r²SCAN on HSE06 geometries predicts that a Ti–Sr defect pair (Ti(Hf)–Sr(Hf)) in baddeleyite-type HfO₂ (charge -1, spin 1/2, about C1 symmetry, nucleus: Hf with 7 O at 2.02 to 2.30 Å, 2.13 Å from the atom with the most spin) (remark: this charge is never the stable one; the isotropic part lacks core polarization) has an A_iso(¹⁷⁷Hf) of -12.8 MHz and a dipolar ¹⁷⁷Hf hyperfine coupling constant T (A∥ = a_iso + 2T) of 0.65 MHz.